Simulation summary

Crystal  Case  Functional  Remark  Result
the aqueous oxidation of the Si-H bond of Si(OSiH3)3-H (a cluster model of silicon's native oxide) by Br2  3 further explicit waters, etchant at 1 mol/L, one-step oxidation  r2SCAN-D4/SMD//B3LYP-D4  this method missed its lab check  Δ‡G at 25 °C (greatest increase from the reactants or any preceding local minimum) 56.9 kJ/mol; log10 k (Eyring, per bond, k in s⁻¹, 25 °C, 1 M etchant) 2.8
α-cristobalite SiO2(101) at a hydroxyl coverage of 4.9 nm⁻² (one OH per silanol Si)  reaction O-Ta(NMe2)4* + H2O2 → O-Ta(NMe2)3(OOH)* + HNMe2 (co-reactant's ligand exchange; following O-H* + Ta(NMe2)5 → O-Ta(NMe2)4* + HNMe2; the grafted Ta is bonded to one O of the surface), lateral cell size 1.63 nm²  HSE06-D3(BJ)//r2SCAN+rVV10  not checked against measurements  adsorption energy E_ads of the reactant (negative = exothermic) -0.73 eV; E_rxn (non-interacting reactants to non-interacting products) -0.40 eV; ΔE from infinitely separated reactants to infinitely separated products for the best of the sites tested -0.76 eV; ΔE (separated reactants → adsorbed products, before desorption) -1.57 eV; desorption energy of the gas-phase product 1.16 eV
V_O near the interfaces of SiO2 on the two polar faces of 4H-SiC  3.1 Å into the amorphous SiO2 from interface 1, the Si face, (0001), of 4H-SiC against SiO2, total charge 0, reaction: Si-Si + a free H atom → Si• + H-Si, or a bridge of H  r2SCAN+rVV10  one path at one site in one model; not checked against measurements  energy of the transition state relative to the final state 1.93 eV
the gas-phase dissociative ionization e⁻ + BMe2(CH2Ph) → BMe2 + CH2Ph⁺ + 2 e⁻  -  ωB97M-V//ωB97X-D3(BJ)  not checked against measurements  thermochemical reaction threshold ΔE(0 K) 11.14 eV
a 6-atom Sb cluster on β-Si3N4(10-10) with 4.5 NH2 and 4.5 NH per nm²  unreacted with the surface  r2SCAN+rVV10  this method missed its lab check; the flat form isn't level  ΔE(upright or heaped − flat-lying) -1.18 eV
B diffusion along the coherent interface of W(001) with TiN(001)  1:1 coincidence cell, rotation angle 0°, TiN strained by 5.9% and 5.9%  PBEsol  the same calculation in r2SCAN missed its lab check; an idealized interface  Em(B_i) along [010] 2.24 eV; Em(B_i) along [-100] 2.24 eV
amorphous In-Ga oxide (In:Ga = 1:2)  O atom (bonded to 1 In and 2 Ga; 2.60 Å from the defect) at interstitial H (charge -1; as a hydroxyl; nearest metals Ga at 2.5 Å, In at 2.7 Å, Ga at 2.8 Å, Ga at 3.0 Å and In at 3.1 Å)  r2SCAN  such values missed their lab check; a learned potential made the glass; metals trap two of the electrons, and in HSE06 such forms are almost never as stable as charge +1  ¹⁷O quadrupolar coupling constant C_Q 6.58 MHz; EFG asymmetry parameter η 0.31
gas-phase reaction CH3CH2NCH2 → CH2NCH2 + CH3  -  a collision-limit estimate on ωB97M(2)//PBE0-D3(BJ) with Lindemann falloff  not checked against measurements  upper bound on the rate constant as log10(k/s⁻¹), 300 °C, 100 Pa N2 -12.2